DFT results

Task: estimate the r2SCAN+rVV10 result for (benzene)(1,3-cyclohexadiene)ruthenium adsorbed on TiN(111), with a full layer of O in the places of the next N, and H on one O in three (coverage 1.08 per nm², intact) (remark: an idealized termination).
Answer: net Bader charge on the adsorbate 0.04 e and work function change on adsorption 0.03 eV

Q: What does r2SCAN+rVV10 give for adsorbed WCl$_{5}$ on hydroxylated alpha-Al$_{2}$O$_{3}$(0001), 15.3 bridging OH/nm² (molecular adsorbate, areal density 0.73 nm⁻²) (remark: at best metastable, as a reacted form is lower in r2SCAN+rVV10; a bond of the surface opens)?
A: The net Bader charge on the adsorbate is -0.25 e, the vacuum level shift on adsorption is 1.73 eV and the magnitude of the adsorbate's Hirshfeld spin moment is 1.00 μB.

Q: What does rev-vdW-DF2 give for adsorbed CH$_{2}$C(CH$_{2}$)CH$_{2}$O on Ru(10$\bar{1}$5)?
A: The net Bader charge on the adsorbate is -0.68 e, the work function change on adsorption (one adsorbate per 1.35 nm²) is -0.29 eV and the highest harmonic wavenumber of the adsorbate is 3106 cm-1.

Task: estimate the rev-vdW-DF2 result for SiIN(CH$_{3}$)$_{2}$ adsorbate on the silicon-terminated (111) face of TiSi$_{2}$ in the C54 structure.
Answer: net Bader charge on the adsorbate -0.41 e, work function change on adsorption (one adsorbate per 1.36 nm²) -0.55 eV and highest harmonic wavenumber of the adsorbate 3012 cm-1

Task: estimate the r2SCAN+rVV10 result for EtCOOH adsorbed on amorphous SiO2 with 4.1 OH per nm² (molecular adsorbate, areal density 0.69 nm⁻²) (remark: one small patch, and a learned potential made the glass; the surface is metastable, as it has a lower form).
Answer: net Bader charge on the adsorbate 0.01 e and vacuum level shift on adsorption 0.04 eV

Q: What does rev-vdW-DF2 give for adsorbed MoO(CH$_{3}$)Cl$_{2}$ on Mo(110) (remark: a bond is so stretched that an adsorbate may be little more than its pieces; some starts fell apart, so it may be short-lived)?
A: The net Bader charge on the adsorbate is -1.58 e, the work function change on adsorption (one adsorbate per 1.12 nm²) is -0.27 eV and the highest harmonic wavenumber of the adsorbate is 2996 cm-1.

Q: What does rev-vdW-DF2 give for SiCl2SiCl3 adsorbed on Si-terminated tetragonal MoSi2(112) precovered with 3.2 CH per nm² (1.24 nm² surface supercell)?
A: The net Bader charge on the adsorbate is -0.35 e, the work function change on adsorption is 0.59 eV and the highest harmonic wavenumber of the adsorbate is 566 cm-1.

Q: What does r2SCAN+rVV10 give for 3-hexyne adsorbed on amorphous HfO2 with 6.7 OH per nm² (molecular adsorbate, areal density 0.84 nm⁻²) (remark: one small patch, and a learned potential made the glass)?
A: The net Bader charge on the adsorbate is 0.00 e and the vacuum level shift on adsorption is -0.16 eV.

Q: What does rev-vdW-DF2 give for CHCHCHC adsorbed on Rh(111) with an N precoverage of 4.0 nm⁻² (1.01 nm² surface supercell) (remark: the layer rearranges into a higher form than its reference, and a lower one may exist)?
A: The net Bader charge on the adsorbate is -0.45 e, the work function change on adsorption is -0.64 eV and the highest harmonic wavenumber of the adsorbate is 3073 cm-1.

Task: estimate the r2SCAN+rVV10 result for CH2F2 adsorbed on bare Cu(111) (coverage 1.14 per nm², intact).
Answer: net Bader charge on the adsorbate -0.05 e and work function change on adsorption -0.56 eV

Task: estimate the rev-vdW-DF2 result for CHCCH adsorbed on Si-terminated TaSi2(10-12) (remark: the surface itself rearranges).
Answer: net Bader charge on the adsorbate -2.12 e, work function change on adsorption (one adsorbate per 1.53 nm²) -0.22 eV and highest harmonic wavenumber of the adsorbate 3015 cm-1

Task: estimate the rev-vdW-DF2 result for AlClF adsorbed on Al/Co-terminated CoAl(110).
Answer: net Bader charge on the adsorbate 0.42 e, work function change on adsorption (one adsorbate per 0.91 nm²) 0.54 eV and highest harmonic wavenumber of the adsorbate 811 cm-1

Q: What does rev-vdW-DF2 give for Co/Si-terminated CoSi(100) with adsorbed CH$_{3}$C(CH$_{3}$)N?
A: The net Bader charge on the adsorbate is -0.72 e, the work function change on adsorption (one adsorbate per 1.17 nm²) is -0.76 eV and the highest harmonic wavenumber of the adsorbate is 3029 cm-1.

Task: estimate the rev-vdW-DF2 result for Pt(cod) adsorbed on Si-terminated PtSi(011) (axes b < a < c) (cod: 1,5-cyclooctadiene).
Answer: net Bader charge on the adsorbate -0.20 e, work function change on adsorption (one adsorbate per 1.58 nm²) -1.00 eV and highest harmonic wavenumber of the adsorbate 3062 cm-1

Task: estimate the rev-vdW-DF2 result for atomic hydrogen adsorbed on iridium (111) with CH$_{3}$C preadsorbed at 5.8 per nm² (1.03 nm² surface supercell).
Answer: net Bader charge on the adsorbate -0.10 e, work function change on adsorption -0.01 eV and highest harmonic wavenumber of the adsorbate 2086 cm-1

Q: What does r2SCAN+rVV10 give for HfCp(NMe2)3 adsorbed on Si(110), with one H on each top Si atom (molecular adsorbate, areal density 0.80 nm⁻²)?
A: The net Bader charge on the adsorbate is 0.00 e and the vacuum level shift on adsorption is -0.15 eV.

Q: What does r2SCAN+rVV10 give for HCOOH on free-standing graphene (molecular adsorbate, areal density 0.77 nm⁻²)?
A: The net Bader charge on the adsorbate is -0.02 e and the work function change on adsorption is 0.00 eV.

Q: What does rev-vdW-DF2 give for CH3CH adsorbed on Al-terminated γ-TiAl(110)?
A: The net Bader charge on the adsorbate is -1.46 e, the work function change on adsorption (one adsorbate per 1.37 nm²) is -0.22 eV and the highest harmonic wavenumber of the adsorbate is 3011 cm-1.

Task: estimate the r2SCAN+rVV10 result for O2 adsorbed on fluorinated anatase TiO2(101), with 5.2 terminal F and 5.2 bridging F per nm² (coverage 0.86 per nm², intact).
Answer: net Bader charge on the adsorbate 0.00 e, vacuum level shift on adsorption -0.03 eV and magnitude of the adsorbate's Hirshfeld spin moment 1.99 μB

Q: What does r2SCAN+rVV10 give for EtOH adsorbed on bare bixbyite Y2O3(111) (molecular adsorbate, areal density 0.52 nm⁻²) (remark: at best metastable, as a reacted form is lower in r2SCAN+rVV10)?
A: The net Bader charge on the adsorbate is -0.07 e and the vacuum level shift on adsorption is -0.16 eV.

Task: estimate the rev-vdW-DF2 result for Mo(HBr)(NH)Br adsorbed on Mo/N-terminated β-Mo2N(001) (remark: the program warned about an electronic state).
Answer: net Bader charge on the adsorbate -0.57 e, work function change on adsorption (one adsorbate per 1.08 nm²) -0.73 eV and highest harmonic wavenumber of the adsorbate 3404 cm-1

Q: What does rev-vdW-DF2 give for Ti(CH$_{3}$C(CH$_{2}$)CH$_{3}$)F$_{3}$ on Al-terminated Al$_{3}$Ti(110)?
A: The net Bader charge on the adsorbate is -2.58 e, the work function change on adsorption (one adsorbate per 1.4 nm²) is 0.01 eV and the highest harmonic wavenumber of the adsorbate is 2990 cm-1.